First-principles data

| Compound | Space group | Case | Method | Remark | Result |
|---|---|---|---|---|---|
| Li5CrCl8 | Cmmm | neutral vacant lithium site (site 2 of 2), 28-atom supercell, elemental reference states | PBEsol | - | formation energy E_f 4.0 eV |
| NaSr2Pb2B3N6 | Fmmm | - | r2SCAN | - | mean interatomic distance between lead and its 6 nearest neighbouring atoms 2.759 angstrom |
| WMoS3Se | - | arsenic dopant on a sulfur site (site 2 of 3) in a sheet, 8.33% As substitution | r²SCAN+rVV10 | doubtful | total spin moment per cell 0.000 μB; maximum local spin moment 0.000 μB |
| Sc2InN3 | P4/nmm | (100) face, 9.6 Å slab | PBEsol | - | work function φ 3.7 eV |
| Sb2Se3 | P2_1/m | bromine dopant on a selenium site (site 3 of 3), 1 out of 24 | r2SCAN | doubtful: the cells may differ in a second way, such as a distortion that only some of them made, so their differences needn't come from the stated change | a-axis lattice constant 6.535 angstrom; lattice constant b 4.125 angstrom; unit-cell parameter c 11.34 angstrom; mean dopant-site bond length (CN = 5) 3.288 angstrom; change in average atomic volume 1.958 % |
| Hf5Ge3N | P6_3/mcm | neutral vacant hafnium site (17-fold site), 36-atom simulation cell | HSE06 | - | average DOS within approximately ±0.4 eV of the Fermi level 0.349 states/eV per atom |
| CdHg2Te3 | Cc | (010) face, 13.8 Å slab | HISS | - | calculated smallest valence-to-conduction band gap at the same k-point 1.411 eV |
| RbGeFBr2 | P2_1/m | - | HSE06 | - | a-axis lattice constant 5.682 angstrom; lattice constant b 8.176 angstrom; unit-cell parameter c 8.202 angstrom |
| Pt3Ni7 | Pmm2 | - | LDA | - | average DOS within approximately ±0.2 eV of the Fermi level 1.704 states/eV per atom; spin polarization ratio near the Fermi energy -60.14 %; maximum local spin moment 0.668 μB |
| SrCu2O2 | I4_1/amd | rubidium dopant on a strontium site, 1 out of 6 | r2SCAN | - | total spin moment per cell 1 μB; maximum local spin moment 0.132 μB |
| Hf2CN4 | P-3m1 | (11-20) surface, 7.0 Å film | r2SCAN | - | valence band maximum below the vacuum level 5.2 eV |
| TiS2I2 | C2/m | - | HSE06+D3 | - | calculated band gap 1.7 eV |
| W5Ag2 | C2/m | - | PET-OMAD-S (machine-learned potential) | - | lowest zone-center optical phonon frequency (negative if imaginary) 56.19 cm^-1 |
| NbV5W4 | P4/mmm | (101) surface, 12.0 Å film | r²SCAN+SOC | - | work function φ 4.0 eV |
| Ba4Sn3O10 | I4/mmm | - | TPSSh | - | calculated widest DOS gap near the Fermi level EF 2.631 eV; calculated energy of the lowest unoccupied state relative to the highest occupied state 2.631 eV |
| WTe2 | P-6m2 | isolated sheet, 3-layer | rVV10 | - | calculated smallest valence-to-conduction band gap at the same k-point 0.967 eV |
| CaLa3Te4 | P6_3/mmc | - | HSE06 | - | average DOS within approximately ±0.4 eV of the Fermi level 0.445 states/eV per atom; Voigt–Reuss–Hill shear modulus 19.62 GPa; Young's modulus (Voigt–Reuss–Hill average) 52.29 GPa; elastic tensor component C11 69.26 GPa; elastic tensor component C12 37.70 GPa; elastic tensor component C13 45.44 GPa |
| MnPt3Cu | Cmcm | - | r2SCAN | not the ground state | volume per atom 14 Å³/atom |
| BaNiSi | Cmce | (001) face, 15.0 Å slab | r²SCAN+rVV10 | - | surface energy 1.3 J/m2 |
| Zr5In | Cmmm | - | r2SCAN | - | volume per atom 23 Å³/atom |
| Ta3W2Mo | Cmmm | (010) face, 20.3 Å slab | r2SCAN | - | mean nearest-neighbor separation 2.762 angstrom; distance between the top and bottom atomic planes of the slab 18.15 angstrom; shortest interatomic distance 2.724 angstrom |
| Ca3MgIn4 | P4/mmm | (110) surface, 13.1 Å film | r²SCAN+D3(BJ) | doubtful: the cell's symmetry or starting geometry may have kept it from a lower structure | surface energy 0.8 J/m2 |
| Zn3Tl2Se6 | R3 | - | PBEsol | - | Voigt–Reuss–Hill shear modulus 19.28 GPa; Young's modulus (Voigt–Reuss–Hill average) 50.15 GPa; elastic tensor component C11 74.29 GPa; elastic tensor component C12 34.55 GPa; elastic tensor component C13 19.89 GPa; elastic tensor component C33 80.32 GPa |
| CuBC4N4 | P-43m | tantalum dopant on a copper site, 1 out of 4 | evGW0@r²SCAN | doubtful | calculated widest DOS gap near the Fermi level EF 2.155 eV |